Computed values

With LDA, we obtain for Nb₆C [#162] (on the lattice of Zr6C) a calculated VBM–CBM gap of 0.0 eV.
Calculations on AsGaCl₆ [#148] with HSE yield a calculated VBM–CBM gap of 2.8 eV.
Calculations on C2H10N2O5 [P21212] (+0.8% biaxial strain in the (100) plane) with HLE17 yield a calculated VBM–CBM gap of 4.1 eV.
Calculations on 2H-niobium(IV) sulfide (-0.75% uniaxial strain along [1-100]) with rev-vdW-DF2 yield a calculated VBM–CBM gap of 0.0 eV. Experiment gives unstrained NbS2 (2H, P63/mmc) a band gap of 0 eV (a metal, no gap).
With r²SCAN, we obtain for KScO₂ [#194] (at 10 GPa) a calculated VBM–CBM gap of 4.3 eV.
With HISS, we obtain for La3Cu2Sn4 [C2/m] (-2% biaxial strain in the (100) plane) a calculated VBM–CBM gap of 0.0 eV.
Calculations on C₄H₄O₂ [#4] (at 1.5 GPa) with PBEsol+D3(BJ) yield a calculated VBM–CBM gap of 3.4 eV.
Calculations on Bi₂Sb₄Se₉ [#2] with B1WC yield a calculated VBM–CBM gap of 0.6 eV.
With HSE, we obtain for BiAs₂InSe₂Te₄ [#6] (+1.5% biaxial strain in the (001) plane) a calculated VBM–CBM gap of 0.5 eV.
With GGA-PBEsol, we obtain for Pd4Ag5 [Immm] (-1.5% biaxial strain in the (100) plane) a calculated VBM–CBM gap of 0.0 eV.
Calculations on C14H6Mn2O6 [P-1] (at 3 GPa) with DD-r2SCANH yield a calculated VBM–CBM gap of 5.3 eV.
Calculations on Y2CoGa8 [P4/mmm] with GGA-PBEsol yield a calculated VBM–CBM gap of 0.0 eV.